Calculated properties

[DFT (r2SCAN)] W (space group Im3̄m), ordered alloy with Re substituting for 1 of 16 W atoms, neutral W15Re cell of symmetry Pm-3m, in tension along [100], other stresses relaxed: shortest interatomic distance d(W–W) at the highest stress for pairs that were neighbours before straining = 2.8 Å, d_max(W–W) at peak stress over the neighbour pairs of the undeformed lattice = 3.59 Å, shortest W–Re bond length at peak stress among bonds present in the unstrained crystal = 2.79 Å, maximum W–Re bond length at peak stress (bonds as defined in the unstrained crystal) = 3.59 Å